DFT results

| Crystal | Symmetry | System | Theory | Remark | Result |
|---|---|---|---|---|---|
| tetragonal ordered Ge0.25Si0.75 | P-4m2, #115 | Mg_Ge center, ordered alloy, elemental reference states for all atomic chemical potentials | hybrid DFT (HSE06) | not checked against measurements | defect formation enthalpy with the Fermi energy at midgap 2.77 eV; thermodynamically stable charge state at EF = E_VBM + Eg/2 -1 e; formation energy at the VBM for charge state 0 2.82 eV; formation energy at the VBM for charge state -1 3.23 eV; formation energy at the VBM for charge state -2 3.91 eV |
| parallel bilayer of boron phosphide on MoS2 in AbA Bc stacking | - | atomic planes listed from the bottom, A/B/C for anions, layers strained to share one in-plane unit cell | optB86b-vdW | not checked against measurements | potential step (top vacuum minus bottom vacuum) 239.7 mV; ω_shear (rigid layers) 29.9 cm⁻¹; out-of-plane rigid-layer mode frequency 60.1 cm⁻¹ |